{"compound": "NaCl-type beryllium sulfide", "method": "rVV10", "energy relative to the wurtzite structure [meV/atom]": 608.4}
{"compound": "YLiSSe", "space_group": "No. 160", "method": "DFT (LDA)", "electron effective mass [m_e]": 0.40}
{"compound": "TaRuPtCu", "space_group": "Pmmm", "method": "DFT-PBEsol", "remark": "without LO-TO splitting", "highest zone-center phonon [cm-1]": 224}
{"compound": "Sn₃HfS₃Se₅", "space_group": "No. 156", "system": "+1% uniaxial strain along [11-20]", "method": "r2SCAN+D3(BJ)", "lattice constant a [Å]": 3.753, "lattice constant c [Å]": 24.41, "density [g/cm³]": 5.685, "mean distance to the nearest neighbour [Å]": 2.631, "shortest distance from Sn to its first shell of neighbours [Å]": 2.592, "longest distance from Sn to its first shell of neighbours [Å]": 2.698}
{"compound": "Cd2SnO4", "space_group": "Pbam", "method": "MACE-MPA-0 (machine-learned potential)", "formation energy [eV/atom]": -1.48}
{"compound": "GaCd₂PN₄", "space_group": "No. 31", "method": "DFT-r2SCAN", "lowest optical phonon at the zone centre (negative if imaginary) [cm⁻¹]": 77.05}
{"compound": "Ga₂Cd₆N", "space_group": "No. 225", "method": "DFT-PBEsol", "lowest optical phonon at the zone centre (negative if imaginary) [cm⁻¹]": -27.24}
{"compound": "RuAsO₄", "space_group": "No. 109", "method": "vdW-DF-C09", "remark": "doubtful: it includes the strain energy of another functional's geometry", "formation energy [eV/atom]": -1.16}